Computed values

alpha-alumina (No. 167), In substituting for Al, relaxed off-site In configuration, -2 charge state / DFT-r2SCAN / In off-site displacement Δr: 0.55 Å